Simulation summary

| formula | space group | theory | result |
|---|---|---|---|
| Hf<sub>3</sub>S<sub>5</sub>Te | P3m1, No. 156 | optB88-vdW | ΔE<sub>f</sub> -1.69 eV per atom |
| ZrRhPdAu | Pmmm, No. 47 | PBEsol | lowest zone-center optical phonon frequency (negative if imaginary) 121.1 cm-1 |